gas-phase dissociative electron attachment e⁻ + n-C4H10 → nPr + CH3⁻, parent molecule: butane by PBE0-D3(BJ)//ωB97X-D3(BJ) (remark: not checked against measurements) => thermochemical threshold at 0 K 3.73 eV